Simulation summary

Within PBEsol on r²SCAN geometries, Mo migration by the vacancy mechanism in RhSi [Pnma] (on Rh's site, paired with a vacancy of Rh, axes b < a < c, rich limits set by the pure elements or spontaneous vacancies, ignoring other compounds) (remark: the same calculation in r2SCAN missed its lab check; an upper bound; diffusion in real samples may be far faster) is found to have an activation energy of diffusion with equilibrium vacancies (Rh-rich) of 5.45 eV and an activation energy of diffusion with equilibrium vacancies (Si-rich) of 3.68 eV. Within optB86b-vdW on r²SCAN geometries, Hf diffusing by the vacancy mechanism in Nb₂N [P3̄1m, no. 162] (at a Nb lattice site with a paired Nb vacancy, rich limits bounded by the pure elements or by spontaneously forming vacancies, no competing compounds included) (remark: the same calculation in r2SCAN missed its lab check; diffusion in real samples may be far faster) is found to have an activation energy of diffusion with equilibrium vacancies (Nb-rich) of 6.18 eV and an activation energy of diffusion with equilibrium vacancies (N-rich) of 4.61 eV. Within PBEsol on r²SCAN geometries, La diffusing by the vacancy mechanism in TaC [Fm3̄m, no. 225] (at a Ta lattice site with a paired Ta vacancy, rich limits bounded by the pure elements or by spontaneously forming vacancies, no competing compounds included) (remark: the same calculation in r2SCAN missed its lab check; diffusion in real samples may be far faster) is found to have an activation energy of diffusion with equilibrium vacancies (Ta-rich) of 8.43 eV and an activation energy of diffusion with equilibrium vacancies (C-rich) of 8.00 eV. Within optB86b-vdW on r²SCAN geometries, Co diffusing by the vacancy mechanism in NbSi₂ [P6₂22, no. 180] (at a Si lattice site with a paired Si vacancy, rich limits bounded by the pure elements or by spontaneously forming vacancies, no competing compounds included) (remark: the same calculation in r2SCAN missed its lab check; diffusion in real samples may be far faster) is found to have an activation energy of diffusion with equilibrium vacancies (Nb-rich) of 2.13 eV and an activation energy of diffusion with equilibrium vacancies (Si-rich) of 2.93 eV. Os diffusing by the vacancy mechanism in NiSi₂ [Fm3̄m, no. 225] (at a Ni lattice site with a paired Ni vacancy, rich limits bounded by the pure elements or by spontaneously forming vacancies, no competing compounds included) was studied in r2SCAN (remark: this method missed its lab check; diffusion in real samples may be far faster), where its activation energy of diffusion with equilibrium vacancies (Ni-rich) equals 6.44 eV and its activation energy of diffusion with equilibrium vacancies (Si-rich) equals 6.11 eV. Bi diffusing by the vacancy mechanism in NbN [P6̄m2, no. 187] (at a Nb lattice site with a paired Nb vacancy, rich limits bounded by the pure elements or by spontaneously forming vacancies, no competing compounds included) was studied in PBEsol on r²SCAN geometries (remark: the same calculation in r2SCAN missed its lab check; diffusion in real samples may be far faster), where its activation energy of diffusion with equilibrium vacancies (Nb-rich) equals 6.26 eV and its activation energy of diffusion with equilibrium vacancies (N-rich) equals 3.60 eV. Fe migration by the vacancy mechanism in TaN [P-6m2] (on Ta's site, paired with a vacancy of Ta, rich limits set by the pure elements or spontaneous vacancies, ignoring other compounds) was studied in RPBE on r²SCAN geometries (remark: the same calculation in r2SCAN missed its lab check; diffusion in real samples may be far faster), where its activation energy of diffusion with equilibrium vacancies (Ta-rich) equals 5.60 eV and its activation energy of diffusion with equilibrium vacancies (N-rich) equals 3.71 eV. Within PBEsol on r²SCAN geometries, Li migration by the vacancy mechanism in RhAl [Pm-3m] (on Rh's site, paired with a vacancy of Rh, rich limits set by the pure elements or spontaneous vacancies, ignoring other compounds) (remark: the same calculation in r2SCAN missed its lab check; an upper bound; diffusion in real samples may be far faster) is found to have an activation energy of diffusion with equilibrium vacancies (Rh-rich) of 5.39 eV and an activation energy of diffusion with equilibrium vacancies (Al-rich) of 3.45 eV. Pd diffusing by the vacancy mechanism in HfC [Fm3̄m, no. 225] (at a C lattice site with a paired C vacancy, rich limits bounded by the pure elements or by spontaneously forming vacancies, no competing compounds included) was studied in RPBE on r²SCAN geometries (remark: the same calculation in r2SCAN missed its lab check; diffusion in real samples may be far faster), where its activation energy of diffusion with equilibrium vacancies (Hf-rich) equals 3.22 eV and its activation energy of diffusion with equilibrium vacancies (C-rich) equals 4.34 eV. Within optB86b-vdW on r²SCAN geometries, Bi diffusing by the vacancy mechanism in Ni₃Si [Pm3̄m, no. 221] (Bi_Ni + V_Ni start, lowest-energy pair with Bi on the Si site, rich limits from the elemental phases or spontaneous vacancy formation, competing phases ignored) (remark: the same calculation in r2SCAN missed its lab check; an upper bound; diffusion in real samples may be far faster) is found to have an activation energy of diffusion with equilibrium vacancies (Ni-rich) of 2.07 eV and an activation energy of diffusion with equilibrium vacancies (Si-rich) of 1.46 eV. Within RPBE on r²SCAN geometries, Sc diffusing by the vacancy mechanism in Os [P6₃/mmc, no. 194] (substitutional on the Os site, paired with V_Os) (remark: the same calculation in r2SCAN missed its lab check on differences between solutes) is found to have an activation energy of diffusion with equilibrium vacancies of 5.61 eV and an activation energy of diffusion at a fixed vacancy concentration of 2.54 eV. Sb migration by the vacancy mechanism in ScAl [Pm-3m] (on Sc's site, paired with a vacancy of Sc, rich limits set by the pure elements or spontaneous vacancies, ignoring other compounds) was studied in PBEsol on r²SCAN geometries (remark: the same calculation in r2SCAN missed its lab check; the whole cell distorts, so it may depend on the cell's size; may not be converged with the cell's size; an upper bound; diffusion in real samples may be far faster), where its activation energy of diffusion with equilibrium vacancies (Sc-rich) equals 1.92 eV and its activation energy of diffusion with equilibrium vacancies (Al-rich) equals 0.99 eV.